| Crystal | Symmetry | Method | Formation energy [eV per atom] | lab value |
|---|---|---|---|---|
| SrO<sub>2</sub> (strontium dioxide) | C2/c | HSEsol | -2.02 | SrO2 (I4/mmm): formation enthalpy -153.6 kcal/mol (298 K) |